DFT results

formula, space group, case, functional, surface energy [J/m²], measured
Rh2CrSn, I4/mmm, "(101) surface, ending in half a plane of Cr over Rh", DFT (r2SCAN), 2.02, -
Zn(N3)2, C2, "(100) surface, ending in N over N, N and Zn", DFT (r2SCAN), 0.37, -
Nb(211) surface, Im-3m, "Nb-terminated, with Nb beneath", DFT (r2SCAN), 2.53, "Nb (Im-3m): mean surface energy = 2.1 J/m² (high temperature, printed temperature unit doubtful)"
Na6(PO4)2·H2O(110) surface, C2/c, "terminated by half a layer of O, with half a layer of O and H beneath", DFT (r2SCAN), 0.65, -